At the GGA-PBEsol level, Zr3CN2 (P-3m1) shows a lattice constant a of 3.252 Å, a lattice constant c of 7.938 Å, a density of 7.165 g/cm³, a mean distance to the nearest neighbour of 2.282 Å and a shortest distance between two atoms of 2.273 Å.
At the r2SCAN meta-GGA level, a (111) film of Cu (about 10 Å thick, with Ni for the outermost Cu) shows a net moment of 0.28 μB/atom.
At the PET-OMAD-S (machine-learned potential) level, TiPd3Si3Ge (Pm) shows a shear modulus (Hill average) of 47.85 GPa, a Young's modulus (Hill average) of 129.1 GPa and a highest zone-centre vibration of the computed cell of 387.2 cm⁻¹.
According to GGA-PBEsol, monoclinic Zn2CdMgTe4(010) (Cm) (4.4 Å slab) has a surface energy of 0.27 J/m2.